Simulation summary

* Rb₂LiCaCl₅ (Cmc2₁): r2SCAN+rVV10 energy above hull 16 meV/atom, cohesive energy 3.78 eV/atom, density 2.61 g/cm³
* NaBeAs (P63/mmc): r2SCAN bulk modulus 48 GPa
* Cu4TiS4 (I-42m): r2SCAN hole mass (in the ab plane) 1.6 m_e, hole mass (along c) 3.4 m_e
* Br<sub>6</sub>Fr<sub>2</sub>KY (No. 225): HSE06 calculated band gap 5.4 eV
* Hf2Fe5AlB2 (P4/mbm): r2SCAN mean Bader charge (Hf) 1.60 e, mean Bader charge (Fe) -0.56 e, mean Bader charge (Al) 1.33 e, mean Bader charge (B) -0.87 e
* Al<sub>5</sub>CaZn<sub>2</sub> (No. 71): r2SCAN resistivity times mean free path along worst axis 30.6 ×10⁻¹⁶ Ω m²
* Al<sub>2</sub>GaPd<sub>8</sub> (No. 71): r2SCAN interband ε2 (3 eV) 10, interband ε2 (5 eV) 4.9
* AgO<sub>6</sub>Ta<sub>2</sub> (No. 12): r2SCAN shifted to the HSE06 gap refractive index at 589 nm (along b) 2.68, refractive index at 589 nm (nearly perpendicular to the bc plane) 3.44, refractive index at 589 nm (at 8° from c) 8.62